crystal	case	theory	remark	highest harmonic wavenumber of H [cm-1]	Bader charge of H [e]
H_i in low-density a-InGaZnO4 (ρ = 4.75 g/cm³)	-1 charge state, H–Ga bond length 1.55 Å, shortest H···O distance 2.55 Å	DFT (r2SCAN)	a learned potential made the glass; this method's wavenumbers just missed their lab check	1915	-0.37